First-principles data

PBEsol ΔSCF on r2SCAN+rVV10 geometries run on (101) facet of SiO2 in the α-cristobalite phase capped with 4.9 OCH3 per nm², C atom (in C2H6Ga; bonded to 3 H and Ga; one of 2 alike) of reacted GaMe3 (split into C2H6Ga (on O) and C2H6 (with CH3 from the slab, with no bond to the surface)), coverage 0.61 per nm² (remark: not checked against measurements; other products may be lower) finished: core-level C 1s binding-energy shift (relative to C bonded to 3 H and Ga in gaseous GaMe3) = -1.34 eV
rev-vdW-DF2 run on heterobilayer of SnSSe over ZrS2, stacked AbC BaC, with atomic planes S, Sn, Se from the bottom up in the upper layer, sites lettered from the bottom, anions in capitals, strained to a common lattice (remark: not checked against measurements) finished: electrostatic potential step (vacuum above minus below) = 277.2 mV, interlayer shear mode of rigid layers = 15.1 cm-1, interlayer breathing mode of rigid layers = 33.7 cm-1
r2SCAN+rVV10 run on amorphous Sc2O3, one Kr atom, at one cell's lowest site, centred 0.98 Å from the nearest atom of the undisturbed glass, closest contact Kr to O 2.66 Å, at rest (remark: a learned potential made the glass; bonds of the glass change) finished: Bader charge of Kr = -0.02 e, largest displacement of an atom of the glass = 2.49 Å, strain energy of the glass = 1.30 eV, strain energy that stays once the gas is removed = 0.67 eV
RPBE on r2SCAN+rVV10 geometries run on a shorted capacitor of polar (Pca21) Hf0.5Zr0.5O2 (001) between Zr-ended ZrB2(0001) electrodes, 8 cation planes thick, ordered alloy, AlB2-type ZrB2 strained to fit the film, abrupt single-domain model, polarization counted from cubic fluorite, polarized from bottom to top, with one O moved from the film's outermost layer into the electrode at the bottom interface, one per 79 Å², neutral cell (remark: the same calculation in r2SCAN+rVV10 missed its lab check; the film became distorted at an interface) finished: energy to move that O into the electrode = 7.74 eV
LC-ωPBE-D3(BJ)/SMD//B3LYP-D4 run on reaction of HCl with the scandium silicate model compound Sc(OH)2(H2O)-OSi(OH)3 to break the Sc–O bond under aqueous conditions, 3 further explicit waters, etchant at 1 mol/L, its parts already together, an alternative to the lowest path found, a path on which the metal first binds the new group (remark: this method missed its lab check; the metal has fewer neighbors than in many solids, so may react far more easily than its film; the metal may hold too few waters; ωB97M-V's barriers on metals are below measured ones; forms with a further bridge, which can be much lower, were left out) finished: Gibbs energy barrier at 25 °C (largest rise from the reactants or any minimum reached first) = 61.2 kJ/mol
G0W0@ωB97X-D3(BJ)//ωB97X-D3(BJ) run on gaseous Fe(CO)4(N2), name: tetracarbonyl(dinitrogen)iron (remark: not checked against measurements) finished: binding energy of occupied level 1 (counted from the highest, with levels of like energy grouped) = 8.0 eV, binding energy of occupied level 2 (counted from the highest, with levels of like energy grouped) = 9.4 eV, binding energy of occupied level 3 (counted from the highest, with levels of like energy grouped) = 14.7 eV, binding energy of occupied level 4 (counted from the highest, with levels of like energy grouped) = 15.5 eV, binding energy of occupied level 5 (counted from the highest, with levels of like energy grouped) = 15.8 eV, binding energy of occupied level 6 (counted from the highest, with levels of like energy grouped) = 16.5 eV
HSE06 ΔSCF on r2SCAN+rVV10 geometries run on MgO(100) (clean surface), Mo atom (bonded to 6 C) of intact adsorbed Mo(CO)6, coverage 0.71 per nm² (remark: its lab check passed, but had no case like this; its calibration, in a metal, may not carry over; a bond of the surface opens; less sure for a transition metal in a compound) finished: core-level Mo 3d5/2 binding energy (from the vacuum level of the adsorbate-free surface, calibrated to one measured line) = 232.74 eV
DFT-r2SCAN run on near-interface Si vacancy, SiO2 on relaxed (001) Si0.75Ge0.25, 3.8 Å into the Si0.75Ge0.25 from interface 1, at a site bonded to 1 Ge + 3 Si (remark: one site in one model; shallow levels aren't counted; includes a wider rearrangement of the stack; the defect moves or rebonds away from this site) finished: stable charge across the gap of Si0.75Ge0.25 = 0.00 e
HSE06 ΔSCF on r2SCAN+rVV10 geometries run on hydroxylated hexagonal La2O3(0001), with 10.0 OH per nm², Cl atom (bonded to 2 La of the surface; accepting 2 H bonds from O) of reacted HCl (split into Cl (on La) and H (on O)), coverage 0.83 per nm² (remark: not checked against measurements; one of several forms of this termination; the surface is metastable, as it has a lower form; other products may be lower; a little less sure, as it converged slowly) finished: core-level Cl 2p3/2 binding-energy shift (relative to Cl bonded to H in gaseous HCl) = -5.71 eV
DFT-r2SCAN run on monoclinic ZrO2 in P21/c, C on O's site next to La on Zr's site, charge 0, at a 4-fold site of O, C1 symmetry, local vibrational mode: the highest of 2, mainly a stretch of O-C (remark: its lab check passed, but had no case like this) finished: harmonic wavenumber = 1051 cm-1, harmonic wavenumber (¹³C in place of ¹²C at the defect's C) = 1028 cm-1, harmonic wavenumber (¹⁸O in place of ¹⁶O at an O 1.40 Å from the defect's C) = 1027 cm-1
DFT-r2SCAN run on Cu in Fm-3m, Co-F pair (Co on Cu's site and F on Cu's site), 108-site supercell, 4.61 Å apart, on lattice sites 4.37 Å apart, sharing no host neighbours finished: shortest F-Cu distance = 2.25 Å, displacement of F off the lattice site = 0.40 Å
DD-RSH-CAM run on α-AlF3, carbon atom occupying a fluorine lattice site finished: highest stable charge = 5 e
PBEsol on HSE06 geometries run on hafnium zirconium oxide (HfZrO4) in Pc, No. 7, complex formed by interstitial oxygen and a tantalum atom occupying a hafnium lattice site, polar orthorhombic phase, Hf and Zr in alternate (001) planes, charge -2, spin 1/2, about C1 symmetry, nucleus: Zr with 7 O at 2.03 to 2.30 Å, 3.42 Å from the atom with the most spin finished: net spin on the atom (in its Voronoi cell) = 0.020 electrons
r2SCAN+rVV10 run on ordinary Al–O bond near the interface between the Al2SiO5 film and the GaN(0001) surface, 1.4 Å into the amorphous Al2SiO5 from interface 1, the Ga face, (0001), of GaN against Al2SiO5, total charge 0, reaction: among the atoms of Al-O + HF, a step that breaks O-H, O-Al, O-Al, Al-F, Al-O and Al-F and forms O-H, Al-O, Al-F and Al-O (remark: one path at one site in one model; an end point may not be fully relaxed; not checked against measurements) finished: energy of the initial state relative to the neutral site alone and HF in the gas = 0.07 eV
harmonic transition-state theory on r2SCAN+rVV10//rev-vdW-DF2 run on scission of surface-bound Co(PF3)4 into surface-bound Co(PF3)3 and PF3 on Co(0001) (remark: the same calculation in rev-vdW-DF2 missed its lab check on barriers; its magnetic state may differ from rev-vdW-DF2's) finished: log10 of the forward rate constant in s⁻¹ (200 °C) = 5.5, log10 of the forward rate constant in s⁻¹ (300 °C) = 6.9, log10 of the forward rate constant in s⁻¹ (400 °C) = 7.8
DFT-r2SCAN run on Co interstitial in a-Si4O5N2, Fermi level at mid-gap (remark: not checked against measurements; a learned potential made the glass; charge or spin leaves the guest in some cells) finished: most stable charge state = 0.00 e
r2SCAN with half a core hole run on amorphous In-Ga-Zn-O (In:Ga:Zn = 2:1:3), O atom (of a hydroxyl; neighbours Ga at 1.91 Å (which has 4 O), Zn at 2.23 Å (5 O), In at 2.30 Å (6 O); H at 1.012 Å; 1.01 Å from the defect) at interstitial H (charge +1; as a hydroxyl; nearest metals Ga at 2.2 Å, Zn at 2.4 Å, Zn at 2.6 Å, Ga at 2.9 Å and In at 2.9 Å), 1 eV broadening, energy scale calibrated to ZnO's measured peak (remark: not checked against measurements; a learned potential made the glass) finished: peak cross-section of the O K-edge absorption (1st of 2 peaks) = 0.93 Mb, peak cross-section of the O K-edge absorption (2nd of 2 peaks) = 1.48 Mb
RPBE//r2SCAN+rVV10 run on biaxially strained (+3.0%) clean Si(001)-(2×1), neutral Sn atom on Si's site, 2.51 nm² cell (remark: r2SCAN+rVV10 missed its lab check) finished: segregation energy from the ninth atomic layer to the sixth atomic layer (negative if favourable) = -0.04 eV
r2SCAN ΔSCF on r2SCAN+rVV10 geometries run on aminated monoclinic HfO2(001) with 3.8 × 10¹⁴ cm⁻² bridging NH2 and 3.8 × 10¹⁴ cm⁻² bridging OH, Sn atom (in C8H25N4Sn; bonded to 4 N, and to N of the surface) of reacted Sn(NMe2)4 (turned into C8H25N4Sn (with H from the slab, on Hf and N)), coverage 0.95 per nm² (remark: not checked against measurements; the surface is metastable, as it has a lower form; other products may be lower) finished: core-level Sn 3d5/2 binding-energy shift (relative to Sn bonded to 4 N in gaseous Sn(NMe2)4) = -0.82 eV, initial-state part of the Sn 3d5/2 shift (relative to Sn bonded to 4 N in gaseous Sn(NMe2)4) = 0.17 eV, final-state (screening) part of the Sn 3d5/2 shift (relative to Sn bonded to 4 N in gaseous Sn(NMe2)4) = -0.99 eV
r2SCAN ΔSCF run on cubic diamond (C), complex formed by magnesium on a lattice site and aluminum on a lattice site, charge -1, atom: C with 3 C at 1.51 to 1.52 Å and 1 Al at 1.87 Å, 1.9 Å from the defect (remark: such values missed their lab check; one k-point can split like atoms by about 0.3 eV) finished: core-level C 1s binding-energy shift (relative to the perfect crystal) = -3.22 eV, initial-state part of the C 1s shift (relative to the perfect crystal) = -3.30 eV, final-state (screening) part of the C 1s shift (relative to the perfect crystal) = 0.08 eV
rev-vdW-DF2 run on substitutional H at a site 3.7 Å below the Rh(100) surface, H sits at the side of the vacancy, whose formation is included (remark: this method missed its lab check on pure metals) finished: substitution energy (H taken from gaseous ½ H2, Rh returned to solid Rh) = 1.87 eV
DD-PBE0 on HSE06 geometries run on beta-Ga2O3 in C2/m, Li on Ga's site next to Zr on Ga's site, charge +1, spin 1, on the Ga site with 4 O at a mean 1.84 Å and the Ga site with 6 O at a mean 2.00 Å, about C1 symmetry, nucleus: Zr with 6 O at 2.03 to 2.17 Å, part of the defect, 4.85 Å from the atom with the most spin finished: net spin on the atom (in its Voronoi cell) = 0.000 electrons
binary-encounter-Bethe (BEB) theory on G0W0 levels//ωB97X-D3(BJ) run on gaseous TaCl4(dmae), name: tetrachloro(2-dimethylaminoethoxo)tantalum (remark: not checked against measurements) finished: total electron-impact ionization cross section at 12 eV = 0.857 Å², total electron-impact ionization cross section at 15 eV = 4.73 Å², total electron-impact ionization cross section at 20 eV = 12.4 Å², total electron-impact ionization cross section at 30 eV = 23.1 Å², total electron-impact ionization cross section at 50 eV = 31.7 Å², total electron-impact ionization cross section at 70 eV = 33.5 Å²
HSE06 (relaxed in HSE06) run on N_O defect in a-Ga-Zn-O (Ga/Zn = 1/1), at an O site originally bonded to Ga at 1.85 Å, Ga at 1.86 Å, Ga at 1.87 Å (remark: a learned potential made the glass; not checked against measurements, and a related check on crystals missed; the RPA puts such levels lower in energy; one site in one model) finished: transition level below conduction band (+1/-1) = 1.38 eV
r2SCAN+rVV10 run on orthorhombic (Pca2_1) Hf0.5Zr0.5O2(111) ferroelectric capacitor with Ru(0001) electrodes at zero bias, 6 cation planes thick, ordered alloy, hcp Ru strained to fit the film, abrupt single-domain model, polarization counted from cubic fluorite, with Ge in place of all the outermost cations at its top interface, polarized toward the top interface, planes counted from the interface that the polarization points away from (remark: not checked against measurements; the film became distorted at an interface) finished: mean cation Bader charge in cation plane 1 = 2.57 e, mean cation Bader charge in cation plane 2 = 2.67 e, mean cation Bader charge in cation plane 3 = 2.67 e, mean cation Bader charge in cation plane 4 = 2.67 e, mean cation Bader charge in cation plane 5 = 2.67 e, mean cation Bader charge in cation plane 6 = 1.90 e
RPBE-D3//r2SCAN+rVV10 run on C2H4 on the 2×1 Ge(100) surface, each dimer half OH- and half H-terminated, with the OH ends all on one side of the row, coverage 0.78 per nm², reacted: 2 of its C on 1 Ge, inserted into a surface bond, and in the surface 1 Ge-Ge bond opened (remark: not checked against measurements; other products may be lower) finished: reactive adsorption energy from the gas (negative if exothermic) = -0.74 eV
HSE06 ΔSCF on r2SCAN geometries run on amorphous gallium zinc oxide with an atomic Ga:Zn ratio of 1:5, O atom (of a hydroxyl; neighbours Zn at 2.01 Å (which has 4 O), Zn at 2.05 Å (4 O), Zn at 2.16 Å (4 O); H at 1.002 Å; 1.0 Å from the defect) at interstitial H (charge +1; as a hydroxyl; nearest metals Zn at 2.3 Å, Zn at 2.3 Å, Zn at 2.4 Å, Zn at 2.6 Å and Zn at 2.9 Å) (remark: a learned potential made the glass; without the cell's charged background, about 0.2 eV higher per unit of positive charge) finished: core-level O 1s binding-energy shift (relative to its element's mean in the defect-free film) = 1.45 eV
RPBE on r2SCAN geometries run on titanium aluminum carbide (Ti2AlC) in P63/mmc, No. 194, vacancy-assisted bismuth migration, on Al's site, paired with a vacancy of Al (remark: the same calculation in r2SCAN missed its lab check; diffusion in real samples may be far faster) finished: activation energy of diffusion with equilibrium vacancies (against bulk Al) = 3.34 eV
r2SCAN-D4/SMD//B3LYP-D4 run on water-induced Y–O bond scission in aqueous Y(OH)F(H2O)-OY(OH)2(H2O) (a molecular model of Y2O3), 3 further explicit waters, in pure water, hydrolysis (remark: this method missed its lab check; the change with temperature is unreliable; the metal has fewer neighbors than in many solids, so may react far more easily than its film; the metal may hold too few waters; ωB97M-V's barriers on metals are below measured ones; forms with a further bridge, which can be much lower, were left out) finished: log10 of the Eyring rate per bond in s⁻¹ (80 °C, in pure water) = 8.4, log10 of the Eyring rate per bond in s⁻¹ (160 °C, in pure water) = 9.0
ωB97M-V/SMD//B3LYP-D4 run on Si–H bond-breaking reaction of silicon with HF in aqueous media (cluster model: SiH(SiH3)2–H), 6 further explicit waters, etchant at 1 mol/L, associative path (remark: this method missed its lab check; the change with temperature is unreliable) finished: Gibbs energy barrier at 80 °C (largest rise from the reactants or any minimum reached first) = 93.4 kJ/mol, log10 of the Eyring rate per bond in s⁻¹ (80 °C, 1 mol/L of etchant) = -1.0
DD-r2SCAN run on cubic Y2O3, C_{i} migration, path: the lowest for long-range travel along one line, charge -2 (remark: a rival form or path lies close; not checked against measurements) finished: lowest principal value of the saddle's elastic dipole less the ground state's orientation average (positive if it expands the crystal) = -10.9 eV, middle principal value of the saddle's elastic dipole less the ground state's orientation average (positive if it expands the crystal) = -2.2 eV, highest principal value of the saddle's elastic dipole less the ground state's orientation average (positive if it expands the crystal) = 8.1 eV
rev-vdW-DF2 with spin-orbit coupling run on antiparallel GaSe-type AlSe/SnS2 heterobilayer (AlSe on top) in AbC/BaaB stacking, sites lettered from the bottom, anions in capitals, strained to a common lattice (remark: not checked against measurements) finished: valence band maximum relative to the vacuum above (at 0.34 of the way from Γ to K) = -6.000 eV, share of the valence band maximum on layer 1 from the bottom = 9 %, share of the valence band maximum on layer 2 from the bottom = 91 %, conduction band minimum relative to the vacuum above (at M) = -5.450 eV, share of the conduction band minimum on layer 1 from the bottom = 99 %, share of the conduction band minimum on layer 2 from the bottom = 1 %